First-principles data

* Y in bcc Mo at the Σ = 3 symmetric tilt boundary, GB plane (111), rotation axis [1-10], Mo substitutional site, 3.8 Å off the boundary plane, 1 solute/0.69 nm²: r2SCAN (remark: this method missed its lab check) segregation energy from a substitutional site in bulk Mo (negative if bound) 0.23 eV